Q: What does PBEsol give for Si: silicon with 3 Ag and 1 H added, structure fa8cc0?
A: The E − E<sub>initial</sub> is 0.17 eV.

Q: What does PBEsol give for HfO2: polar orthorhombic HfO2 with 1 Al, 1 La and 1 O added, and 2 Hf removed, in charge state −2, structure 9a4edd?
A: The E − E<sub>initial</sub> is -0.28 eV.